At the HSE06 level, barium hafnium tin oxide (Ba3Hf2SnO9) (space group P-3m1, trigonal) (remark: doubtful: it includes the strain energy of another functional's geometry) shows an energy of formation of -3.15 eV per atom.

According to r2SCAN, ScZn2 intermetallic (space group P6/mmm, hexagonal) has an energy of formation of -0.42 eV per atom.

According to PET-MAD-S 1.6 (machine-learned potential), ordered In0.5Ga0.5Sb (space group Pmc21, orthorhombic) has an energy of formation of -0.21 eV per atom.

At the MACE-MPA-0 (machine-learned potential) level, barium scandium oxide (Ba3Sc2O7) (space group I4/mmm, tetragonal) shows an energy of formation of -2.90 eV per atom.

At the WC level, NaLi2Zr3Rh3Sn3 (space group Imm2, orthorhombic) (remark: doubtful: it includes the strain energy of another functional's geometry) shows an energy of formation of -0.68 eV per atom.

At the PBEsol level, ZrRu2In intermetallic (space group Fm-3m, cubic) shows an energy of formation of -0.36 eV per atom.

At the mBEEF level, gallium orthotantalate (space group F-43m, cubic) shows an energy of formation of -2.63 eV per atom.

At the r2SCAN level, Mn3Ga2Al intermetallic (space group Cmmm, orthorhombic) shows an energy of formation of -0.25 eV per atom.